Computed values

| Crystal | Theory | Remark | Result |
|---|---|---|---|
| interstitial F in amorphous Ga-Zn oxide (Ga:Zn = 2:1) | r²SCAN | a learned potential made the glass; not checked against measurements; a lower hop is often missed; one hop doesn't show how mobile it is | site-to-site σ of the lowest single-hop barrier, F moving in charge state -1 0.32 eV |
| Cl dopant at the O site of amorphous In-Zn-O with cation ratio In:Zn = 1:3 | r²SCAN | a learned potential made the glass; not checked against measurements; a lower hop is often missed; one hop doesn't show how mobile it is | site-to-site σ of the lowest single-hop barrier, Cl moving in charge state +1 0.83 eV |
| amorphous indium tungsten oxide (In:W = 5:1 in atomic ratio) with interstitial hydrogen | r²SCAN | a learned potential made the glass; not checked against measurements | site-to-site standard deviation of the minimum single-hop proton migration barrier to another O, q = +1 0.33 eV |
| amorphous indium gallium oxide (In:Ga = 1:1 in atomic ratio) with interstitial chlorine | DD-PBE0 | a learned potential made the glass; not checked against measurements; a lower hop is often missed; one hop doesn't show how mobile it is | site-to-site σ of the lowest single-hop barrier, Cl moving in charge state -1 0.66 eV |